According to PET-MAD corrected by r²SCAN+D4, SbOBr (#12) (temperature: 800) has a mean linear thermal expansion from 300 K to 800 K in dynamics under a potential corrected by DFT of 26.5 10⁻⁶/K and a largest less least expansion among the cell's axes, from 300 K to 800 K, in dynamics under a potential corrected by DFT of 15.8 10⁻⁶/K.